First-principles data

1. ilmenite-type LiNbO3, Pb_Li, substitution level 1/8: PBEsol net μ_spin per cell 1 μ_B, maximum local spin moment 0.169 μ_B
2. A-type La2O3, Cu_i×, +2% biaxial strain in the (0001) plane, 30-atom supercell: PBE (remark: doubtful: the moment doesn't fit the electron count, so bands are partly filled on this k-mesh) net μ_spin per cell 0.777 μ_B, maximum local spin moment 0.142 μ_B